G0W0 from r2SCAN, with the vacuum from r2SCAN predicts that the ordered Sc0.5Al0.5N (110) surface (Pmc21, No. 26) has a G0W0 electron affinity of the most stable surface of 0.98 eV and an ionisation potential of the most stable crystal face from one-shot GW of 5.48 eV.
G0W0 from r2SCAN, with the vacuum from r2SCAN gives the orthorhombic barium metasilicate (001) surface a G0W0 electron affinity of the most stable surface of -0.29 eV and an ionisation potential of the most stable crystal face from one-shot GW of 7.29 eV.
G0W0 from r2SCAN, with the vacuum from r2SCAN predicts that the (10-1) surface of Mg5ZnO6 (C2/m) has a G0W0 electron affinity of the most stable surface of 0.11 eV.
G0W0 from r2SCAN, with the vacuum from r2SCAN gives the Ra3V4O13 (100) surface (C2/c, No. 15) (remark: about 2.1 eV more on a face of like energy) a G0W0 electron affinity of the most stable surface of 1.39 eV and an ionisation potential of the most stable crystal face from one-shot GW of 6.90 eV.
G0W0 from r2SCAN, with the vacuum from r2SCAN predicts that the (110) surface of Lu2Si2O7 (C2/m) has a G0W0 electron affinity of the most stable surface of 1.57 eV and an ionisation potential of the most stable crystal face from one-shot GW of 9.17 eV.
G0W0 from r2SCAN, with the vacuum from r2SCAN gives the (001) surface of Zr3SiO8 (I-42m) (remark: about 0.4 eV less on a face of like energy) a G0W0 electron affinity of the most stable surface of 2.90 eV and an ionisation potential of the most stable crystal face from one-shot GW of 9.05 eV.
G0W0 from r2SCAN, with the vacuum from r2SCAN gives the cubic scandium oxide (111) surface (Ia-3, No. 206) a G0W0 electron affinity of the most stable surface of 1.42 eV and an ionisation potential of the most stable crystal face from one-shot GW of 7.91 eV.
G0W0 from r2SCAN, with the vacuum from r2SCAN gives the (10-12) surface of Ba3(BO3)As (P63/mmc) (remark: about 0.6 eV more on a face of like energy) a G0W0 electron affinity of the most stable surface of 0.03 eV and an ionisation potential of the most stable crystal face from one-shot GW of 2.99 eV.